Simulation summary

AlB2-type VB2 [P6/mmm] by DFT-PBEsol → density 5.233 g/cm³, mean distance to the nearest neighbour 1.908 Å, lattice constant a 2.983 Å, lattice constant c 2.988 Å, mean distance from the V site to its 12 nearest neighbours 2.280 Å [experiment: density = 5.05 g/cm³, a = 3.001, c = 3.061 Å (AlB2 type)]
cubic AgBC$_4$P$_4$ [P-43m, #215] by DFT-HSE06 → density 1.734 g/cm³, mean distance to the nearest neighbour 1.641 Å, lattice constant a 6.530 Å, mean distance from the P site to its first shell of neighbours 1.537 Å